Calculated properties

Compound & Symmetry & Case & Theory & Remark & Result \\
\hline
surface decomposition of SiF₂I* to SiF₂* + I* on the Si termination of CoSi₂(111) & - & - & RPBE//rev-vdW-DF2 & - & activation barrier from the adsorbed reactant 0.10 eV \\
amorphous 5:1:3 indium-gallium-zinc oxide & - & In atom (bonded to 5 O and 1 H; to 5 O without the defect; 2.31 Å from the defect) at an O vacancy holding one H (charge +1; as H on metal; the missing O was bonded to 3 In and 1 Zn; nearest metals Zn at 1.6 Å, In at 2.1 Å, In at 2.6 Å, Zn at 3.0 Å and In at 3.0 Å) & LAK on r2SCAN geometries & such values missed their lab check, which had only other elements; a learned potential made the glass & quadrupole coupling C_Q of ¹¹⁵In 307 MHz \\
3C-SiC & - & Si-site Ge (Ge_Si), neutral, defect concentration 1 × 10²⁰ cm⁻³ & r2SCAN + T-matrix and Boltzmann transport & this method missed its lab check; may not be converged in the phonon mesh & lattice thermal conductivity at 300 K (free paths limited by boundaries to 20 nm) 31.2 W/(m K); lattice thermal conductivity at 300 K (free paths limited by boundaries to 100 nm) 70.6 W/(m K); lattice thermal conductivity at 300 K (free paths limited by boundaries to 1000 nm) 125 W/(m K) \\
*BHCl → *BCl + *H over Cu(111) & - & - & optB88-vdW//rev-vdW-DF2 & the same calculation in rev-vdW-DF2 missed its lab check & activation barrier from the adsorbed reactant 0.40 eV \\
V_O–2F complex near the interface of a-Al₂O₃ on a-InGaZn₄O₇ & - & depth in a-InGaZn₄O₇ = 6.4 Å, relative to interface 1 & HISS & one site in one model; a lower structure may be missing; not checked against measurements & passivation reaction energy (negative if exothermic) exchanging atoms with F2 molecules (Fermi level at mid-gap of amorphous InGaZn4O7) -6.27 eV; passivation reaction energy (negative if exothermic) from 2 HF, releasing H2 (Fermi level at mid-gap of amorphous InGaZn4O7) -0.19 eV \\
subsurface interstitial C under the Ru/Si-terminated CsCl-type RuSi(110) surface & - & 1.4 C/nm², most stable site at depth ≤ 2.15 Å & RPBE on rescaled rev-vdW-DF2 geometries & the same calculation in rev-vdW-DF2 missed its lab check on pure metals & absorption energy (C taken from gaseous CH4 minus 2 H2, negative if exothermic) 3.62 eV; energy relative to C on the surface 0.93 eV \\
adlayer of atomic P on Si-terminated IrSi(011) (axes b < a < c) & - & slab cell with a surface area of 1.57 nm² & rev-vdW-DF2 & not checked against measurements; the surface itself rearranges; lies above a mixture of thinner and denser layers in rev-vdW-DF2 & mean formation energy per adsorbate (11.4 per nm², against PH3(g) and H2(g)) -0.80 eV \\
amorphous In-Ga-Zn oxide (In:Ga:Zn = 2:1:1) & - & O atom (bonded to 2 In and 1 Zn; 2.65 Å from the defect) at an O vacancy holding one H (charge -1; as H on metal; the missing O was bonded to 2 In and 1 Ga; nearest metals In at 1.9 Å, Ga at 2.1 Å, In at 2.3 Å, Zn at 2.7 Å and Zn at 3.2 Å) & r2SCAN & such values missed their lab check; a learned potential made the glass; it may ionize in a larger cell; metals trap two of the electrons, and in HSE06 such forms are almost never as stable as charge +1 & quadrupole coupling C_Q of ¹⁷O 4.74 MHz; field-gradient asymmetry η 0.26 \\
Mg2Cu & Fddd & (010) top surface, current along [100], single crystal with fully diffuse surfaces, with a the shortest axis and c the longest & r2SCAN + a Boltzmann size-effect model & not checked against measurements; its bulk resistivity comes from a calculation that missed its lab check & thin-film resistivity at 295 K (5 nm thick) 13.0 μΩ cm; thin-film resistivity at 295 K (10 nm thick) 9.49 μΩ cm; thin-film resistivity at 295 K (20 nm thick) 7.47 μΩ cm \\
interstitial molecular N₂ in amorphous InGaZnO₄ & - & averaged over sites bordering voids, Fermi level at the bottom of the conduction band, N₂ gas as reference & HSE06 (relaxed in HSE06) & a learned potential made the glass; not checked against measurements; without dispersion & formation energy (charge 0) 1.21 eV \\
clean (101̄0)-oriented AlN surface & - & surface Al atom (bonded to 3 N, and to O of the adsorbate; 0.1 Å above the adsorbate-free surface's top heavy atom) beside reacted H2O (split into OH (on Al) and H (on N)), surface coverage 1.08 nm⁻² & r2SCAN+rVV10 & other products may be lower & shortest bond length Al-N 1.89 Å; longest bond length Al-N 1.91 Å; bond length Al-O (to the adsorbate) 1.72 Å \\
Si(100)-(2×1) with coadsorbed OH and H (one pair per dimer, all OH along one edge of the dimer row) & - & band of the bend of OH bonded to Si (one mode per cell) at the reacting site after the step O-H* + MoO2Cl2 → O-MoO2Cl* + HCl, 1.2 nm² per periodic cell & PBEsol & the product may have lower forms & harmonic wavenumber 856 cm-1 \\
La₂O₃ (0001) facet (hexagonal phase, hydroxylated with OH, rearranged) after an areal HF uptake of 6.7 nm⁻² & - & removal of one surface atom as H2O(g), 1.20 nm² slab cell & r2SCAN+rVV10 & not checked against measurements; a rebuilt layer, which a real surface needn't reach; an upper bound & removal energy (at the easiest site found, with any ligands taken from the surface) 1.25 eV \\
B-Ta₂O₅ & - & Ag interstitial defect (Agᵢ) & r2SCAN with HSE06 band edges + a hydrogenic model with r2SCAN's band mass & a lower state may be missing; less sure for a partly filled d or f shell; the host's gap is unsure & transition level above valence band (+1/0) 4.71 eV; transition level below conduction band (+1/0) 0.03 eV \\
amorphous SiO₂ with 4.1×10¹⁴ OH/cm² & - & reaction O-H* + HfCp2Cl2 → O-Hf(C5H5)Cl2* + CpH (HfCp2Cl2 = dichlorobis(cyclopentadienyl)hafnium) at a full inhibitor layer of acetic acid (bound by AcOH + OH* → C2H3O2* + H2O; 3.4 per nm²), 1.45 nm² periodic slab, gas held at 10 Pa & transition-state theory on optB88-vdW//r2SCAN+rVV10 & not checked against measurements; a spectator ligand has slipped on or left its metal; one patch of a glass that a learned potential made; the slab has a lower form; with estimated vibrations & log10 of the net rate per site in s⁻¹, ignoring competing reactions (150 °C) -29.5; log10 of the net rate per site in s⁻¹, ignoring competing reactions (250 °C) -24.5; log10 of the net rate per site in s⁻¹, ignoring competing reactions (350 °C) -21.0 \\
process e⁻ + InCl₂(OCH₂CF₃) → InCl₂⁻ + OCH₂CF₃ (DEA, gas phase) & - & - & r2SCAN-D4//ωB97X-D3(BJ) & not checked against measurements & thermochemical threshold energy at 0 K -0.28 eV \\
β-Si₃N₄ & - & N vacancy defect (Vac_N), charge -2, spin 1/2, on the N site with 3 Si at a mean 1.74 Å, about Cs symmetry, nucleus: N with 3 Si at 1.71 to 1.82 Å, 3.79 Å from the atom with the most spin, mean of 2 alike & r2SCAN on HSE06 geometries & in a test radical the isotropic part was over 25% off the all-electron value & isotropic ¹⁴N hyperfine coupling a 39.6 MHz; axial ¹⁴N hyperfine coupling b (A∥ = a + 2b) 1.69 MHz \\
2H-MoS₂ & P6₃/mmc, No. 194 & F–H complex (F_S–Hᵢ), 2H polytype, lattice fixed to experiment, defect charge 0, point group Cs & HSE06 & - & bond length H-Mo (at the defect) 1.635 Å; bond length F-H (at the defect) 1.740 Å \\
cassiterite (SnO₂) & - & Sn-site Fe (Fe_Sn), charge +1, spin 3/2, about D2h symmetry, nucleus: Sn with 6 O at 2.06 to 2.08 Å, 5.74 Å from the atom with the most spin, mean of 8 alike & DD-PBE0 on HSE06 geometries & the ground state is unsure & net spin on the atom (in its Voronoi cell) 0.000 electrons \\
B-substituted wurtzite Al₀.₆₇Sc₀.₃₃N (16.7% cation-site substitution) & - & (0001) film, -1% biaxial strain, one Al₂₄Sc₁₆B₈N₄₈ SQS, lowest-barrier unconstrained switching path found, 48 f.u. & HSE06 on r2SCAN+rVV10 geometries & not checked against measurements & switching barrier 50.8 meV per formula unit \\
Ge & Fd-3m & intrinsic stacking fault on (111) & r2SCAN & - & expansion normal to the fault 0.029 Å \\
amorphous-phase In₂O₃ & - & O atom (of a hydroxyl; neighbours In at 2.19 Å (which has 5 O), In at 2.25 Å (5 O), In at 2.54 Å (6 O); H at 0.978 Å; 0.98 Å from the defect) at interstitial H (charge +1; as a hydroxyl; nearest metals In at 2.6 Å, In at 2.6 Å, In at 2.6 Å, In at 3.1 Å and In at 3.5 Å) & LAK with a full core hole on r2SCAN geometries & such values missed their lab check; a learned potential made the glass & shift of the onset of the O K-edge absorption (relative to the same atom without the defect) 2.37 eV; shift of the centroid of the O K-edge absorption (relative to the same atom without the defect) 0.86 eV \\
gas-phase dissociation Rh(chd)⁺ → Rh⁺ + chd & - & chd: 1,3-cyclohexadiene & ωB97M-V//ωB97X-D3(BJ) & not checked against measurements; unsure, as CCSD(T) disagrees; an atom's spin-orbit lowering may be too small & dissociation energy at 0 K 3.29 eV \\
surface decomposition of CH₂CHCH₂* to CH₂CCH₂* + H* on the Si termination of NiSi₂(111) & - & - & harmonic transition-state theory on r2SCAN+rVV10//rev-vdW-DF2 & the same calculation in rev-vdW-DF2 missed its lab check on barriers & log10 of the forward rate constant in s⁻¹ (200 °C) 2.2; log10 of the forward rate constant in s⁻¹ (300 °C) 4.2; log10 of the forward rate constant in s⁻¹ (400 °C) 5.6; log10 of the backward rate constant in s⁻¹ (300 °C, per site at unit coverages) 3.3 \\
aqueous half-reaction [Ge(OH)3(H2O)2]⁺ + 2 H⁺ + 2 e⁻ ⇌ [Ge(OH)(H2O)3]⁺ + H2O & - & - & ωB97M-V/SMD//B3LYP-D4 with no outer waters & this method missed its lab check; the method's mean absolute error on like measurements is 0.49 V & standard reduction potential vs SHE -0.10 V \\
*OOH → *OH + *O over W(110) & - & - & harmonic transition-state theory on r2SCAN+rVV10//rev-vdW-DF2 & the same calculation in rev-vdW-DF2 missed its lab check on barriers; the saddle is mainly another motion than the bond's breaking & log10 of the forward rate constant in s⁻¹ (200 °C) 12.2; log10 of the forward rate constant in s⁻¹ (300 °C) 12.2; log10 of the forward rate constant in s⁻¹ (400 °C) 12.2; log10 of the backward rate constant in s⁻¹ (300 °C, per site at unit coverages) -38.5 \\
the reaction Al(CH3)3F* → Al(CH3)3* + F* on Mo(321) & - & - & rev-vdW-DF2 & this method puts whole depositions too far uphill; a bond is so stretched that an adsorbate may be little more than its pieces & reaction energy (each species adsorbed separately) -0.79 eV \\
gas-phase dissociative electron attachment e⁻ + Ta(NMe2)4 → Ta(NMe2)3 + NMe2⁻ & - & - & PBE0-D3(BJ)//ωB97X-D3(BJ) & not checked against measurements & thermochemical threshold energy at 0 K 3.20 eV \\
amorphous 1:3:2 indium-gallium-zinc oxide & - & O atom (neighbours Ga at 1.83 Å (which has 4 O), Zn at 1.96 Å (5 O), In at 2.04 Å (4 O); 2.84 Å from the defect) at an O vacancy (charge +1; the missing O was bonded to 2 In, 1 Ga and 1 Zn; nearest metals In at 2.0 Å, In at 2.0 Å, Ga at 2.2 Å, Zn at 2.5 Å and Zn at 3.6 Å) & LAK on r2SCAN geometries & not checked against measurements; a learned potential made the glass; this form is never the stable one in HSE06 & isotropic ¹⁷O hyperfine coupling -59.3 MHz; principal ¹⁷O hyperfine value (smallest in size) -48.3 MHz; principal ¹⁷O hyperfine value (middle in size) -48.7 MHz; principal ¹⁷O hyperfine value (largest in size) -81.0 MHz \\
amorphous indium-zinc oxide (1:2 In:Zn) & - & O atom (neighbours Zn at 1.92 Å (which has 4 O), In at 2.02 Å (4 O), In at 2.05 Å (5 O); 2.64 Å from the defect) at an O vacancy holding one H (charge +1; as H on metal; the missing O was bonded to 3 In and 1 Zn; nearest metals Zn at 2.1 Å, In at 2.1 Å, In at 2.6 Å, In at 3.1 Å and In at 3.2 Å) & LAK ΔSCF on r2SCAN geometries & not checked against measurements; a learned potential made the glass; without the cell's charged background, about 0.2 eV higher per unit of positive charge & core-level O 1s binding-energy shift (relative to its element's mean in the defect-free film) -0.09 eV \\
hydroxylated monoclinic HfO₂(1̄11) slab carrying 2.3 bridging and 2.3 terminal OH groups per square nanometer & - & band of the rock of CH3 bonded to Si (mixed with the bend of OH bonded to two Hf; antisymmetric Si-C stretch of CH3 bonded to Si; the 2nd highest in wavenumber of 3 such; 2 modes per cell) at the reacting site after the step O-H* + SiMe3Cl → O-SiMe3* + HCl, 1.3 nm² per periodic cell & r2SCAN+rVV10 & the product may have lower forms & share of the named motion in the band 53 % \\
polar orthorhombic HfO₂ (space group 29) with cation-site Zn at 9.38% and compensating O vacancies on 4.69% of the O sublattice & - & zero pressure, one Hf₂₉Zn₃O₆₁ SQS & PBEsol & - & mean static permittivity (at fixed strain) 23.3; static permittivity along the long axis a (at fixed strain) 20.4; static permittivity along b (at fixed strain) 24.7; static permittivity along the polar axis c (at fixed strain) 24.9 \\